MgAl4O7 (C2/c), neutral Mg vacancy, relative to the pure elements, supercell of 48 atoms by HSE06 hybrid DFT → formation enthalpy 10.55 eV
MnGa4 (Im-3m), substitutional Pt on the Ga site, 1 of 32 replaced by DFT (PBEsol) → a-axis lattice constant 5.521 angstrom, average distance from the dopant site to its 2 nearest neighbors 2.552 angstrom, atomic volume change ΔΩ/Ω0 0.205 %
IrRh2Ni5 (I4/mmm) by r2SCAN meta-GGA → a-axis lattice constant 5.171 angstrom, c-axis length 7.224 angstrom
Pd, (1 1 1) slab, 8.9 Å thick film by optB88-vdW → density of states within about 0.2 eV of the Fermi energy 2.515 states/eV per atom